Simulation summary

Calculations on monoclinic NbSTe (space group Cm) (at 3 GPa) with r2SCAN (remark: doubtful: the average over energy may be far from the value at the Fermi level itself, and can even change the other way) yield a density of states within about 0.4 eV of the Fermi energy of 0.613 states/eV per atom.

Calculations on rhombohedral V3Mn4Ge (space group R-3m) with MACE-MPA-0 (machine-learned potential) yield a Hill-averaged shear modulus G_H of 110.2 GPa, a Young's modulus (Voigt–Reuss–Hill average) of 286.4 GPa, a second-order elastic constant C11 of 376.6 GPa, a second-order elastic constant C12 of 166.3 GPa, a second-order elastic constant C13 of 171.7 GPa and a second-order elastic constant C33 of 369.8 GPa.